Computed values

Formula	Symmetry	Theory	Remark	Theoretical onset above band gap [eV]	Onset of direct absorption at 10 per μm [eV]	Direct absorption at 589 nm [per μm]	Efficiency of an ideal solar cell 0.5 μm thick by direct absorption [%]
Li₂Sn₂S₃ (lithium tin sulfide)	C2/m	r²SCAN shifted to the HSE06 gap	-	0.66	2.33	3.5	15.9
MgTaF6	P-1	r²SCAN shifted to the HSE06 gap	-	0.08	8.68	0.00	3.0
Fe2F5·2H2O	C2/c	r²SCAN+U shifted to the HSE06 gap	-	0.02	1.53	0.00	9.7
Ba₃Pd₂ThO₉ (barium palladium thorium oxide)	P3̄m1	r²SCAN shifted to the HSE06 gap	-	0.01	2.35	7.0	26.3
ErPSe₄	P1̄	r²SCAN+rVV10 shifted to the HSE06 gap	4f levels left out	0.44	3.15	0.61	15.0
Ag₃Bi₃TiS₈ (silver bismuth titanium sulfide)	R3̄m	r²SCAN shifted to the HSE06 gap	-	0.07	1.46	22	31.0
Sr₈AuP₅ (strontium gold phosphide)	I4̄	r²SCAN+rVV10 shifted to the HSE06 gap	-	0.15	1.79	14	24.9
LiMnRuO₆ (lithium manganese ruthenium oxide)	C2	r²SCAN shifted to the HSE06 gap	-	0.03	1.75	13	29.9
Na2Ni2ZrS4	P-1	r²SCAN shifted to the HSE06 gap	-	0.17	0.93	11	20.6
Pb₂MgO₅ (lead magnesium oxide)	Cmcm	r²SCAN shifted to the HSE06 gap	-	0.67	2.68	0.79	14.1
Cs3NaNp2S6	C2/m	r²SCAN+rVV10 shifted to the HSE06 gap	-	0.01	3.49	0.00	10.9
Sr₃MnFeO₇ (strontium manganese iron oxide)	I4mm	r²SCAN+U shifted to the HSE06 gap	-	0.05	0.90	15	25.0